Simulation summary

crystal  space group  system  theory  remark  result
rhombohedral germanium telluride  -  +3% uniaxial strain along [11-20]  PBEsol  -  strain energy per atom 5.540 meV/atom; uniaxial stress σ (positive in tension) 2.260 GPa
tetragonal zinc titanium nitride (ZnTiN2)  I-42d  +1.5% biaxial strain in the (001) plane  r2SCAN  -  strain energy per atom 2.735 meV/atom; direction-averaged in-plane stress σip (positive for tension) 2.493 GPa
AlN  Fm-3m  -3% biaxial strain in the (110) plane, other dimensions held  PBEsol  -  strain energy per atom 35.64 meV/atom; direction-averaged in-plane stress σip (positive for tension) -24.32 GPa
orthorhombic ordered YSc0.5In0.5N2  Cmmm  -2.4% biaxial strain in the (001) plane  TM  -  strain energy per atom 19.64 meV/atom; direction-averaged in-plane stress σip (positive for tension) -9.724 GPa
trigonal InGaBP3  P3m1  -1% biaxial strain in the (0001) plane  MACE-MPA-0 (machine-learned potential)  -  strain energy per atom 1.581 meV/atom; direction-averaged in-plane stress σip (positive for tension) -1.300 GPa
CsInBr3  Imm2  -4.5% biaxial strain in the (001) plane, other dimensions held  r2SCAN  -  strain energy per atom 14.93 meV/atom; direction-averaged in-plane stress σip (positive for tension) -1.379 GPa
CuAu-ordered CuAlSe2  P-4m2  +0.8% uniaxial strain along [110]  r²SCAN+D3(BJ)  -  strain energy per atom 0.157 meV/atom; uniaxial stress σ (positive in tension) 0.297 GPa
tetragonal MgZrN2  I41/amd  -2% biaxial strain in the (001) plane  PET-MAD-S 1.6 (machine-learned potential)  -  strain energy per atom 13.41 meV/atom; direction-averaged in-plane stress σip (positive for tension) -9.718 GPa
Mg5S4Te  I-4m2  -2% biaxial strain in the (001) plane  r2SCAN  -  strain energy per atom 3.099 meV/atom; direction-averaged in-plane stress σip (positive for tension) -1.039 GPa
4H-ZnS  P63mc  -1.2% uniaxial strain along [11-20]  Stillinger-Weber (force field)  -  strain energy per atom 0.620 meV/atom; uniaxial stress σ (positive in tension) -0.867 GPa
hexagonal zinc telluride (ZnTe)  P6422  -2.4% uniaxial strain along [1-100]  bond-order (force field)  doubtful: it relaxed to a cell whose proportions differ from the given one's by over 8%  strain energy per atom 2.390 meV/atom; uniaxial stress σ (positive in tension) -1.275 GPa
tetragonal Ir3Ga2Al  P4/mmm  +1.5% biaxial strain in the (001) plane, other dimensions held  r2SCAN  -  strain energy per atom 10.39 meV/atom; direction-averaged in-plane stress σip (positive for tension) 7.607 GPa
Mg3CdO4  Pmmm  +1.5% uniaxial strain along [100], other dimensions held  r2SCAN  -  strain energy per atom 2.134 meV/atom; uniaxial stress σ (positive in tension) 4.312 GPa
orthorhombic ScGaAlN3  Imm2  -3% biaxial strain in the (001) plane  PBEsol  -  strain energy per atom 30.59 meV/atom; direction-averaged in-plane stress σip (positive for tension) -17.10 GPa
tetragonal LaPdZnGe2  I-4m2  -1% biaxial strain in the (110) plane  PET-MAD-S 1.6 (machine-learned potential)  -  strain energy per atom 1.739 meV/atom; direction-averaged in-plane stress σip (positive for tension) -1.439 GPa
trigonal SnBi4S7  P-3m1  +2.4% uniaxial strain along [11-20], other dimensions held  rVV10  -  strain energy per atom 4.220 meV/atom; uniaxial stress σ (positive in tension) 2.068 GPa